{"formula": "SiSSe", "case": "ultrathin sheet", "xc": "r2SCAN", "electron band mass [mₑ]": 0.25}
{"formula": "MgZnSiGeO6", "sg": "R3", "xc": "PBEsol", "electron band mass [mₑ]": 0.33}
{"formula": "InGaSe2", "sg": "Cm", "xc": "PBE+D3(BJ)", "electron band mass [mₑ]": 0.08}
{"formula": "antimony trisulfide", "sg": "R-3m", "case": "ultrathin sheet, 2-layer", "xc": "optB88-vdW", "electron band mass [mₑ]": 0.15}
{"formula": "Cs2H4AsPO8", "sg": "Pm", "xc": "PBE", "electron band mass [mₑ]": 0.64}
{"formula": "Sn4Si3GeO16", "sg": "Imm2", "xc": "LDA", "electron band mass [mₑ]": 0.23}
{"formula": "InAl2Ga3N6", "sg": "Pm", "xc": "PBE", "electron band mass [mₑ]": 0.17}
{"formula": "K2AgBi", "sg": "Cmcm", "xc": "revTPSS", "electron band mass [mₑ]": 0.17}
{"formula": "Sr2Al3InS8", "sg": "Pm", "xc": "PBE+D3(BJ)", "electron band mass [mₑ]": 1.28}
{"formula": "1T-HfS2", "sg": "P-3m1", "xc": "rVV10", "electron band mass [mₑ]": 0.62}
{"formula": "Mg3ZnSSeTe2", "sg": "Pm", "xc": "PBEsol", "electron band mass [mₑ]": 0.19}
{"formula": "Y4O4TeSe", "sg": "Cmmm", "xc": "PBEsol", "remark": "doubtful", "electron band mass [mₑ]": 2.34}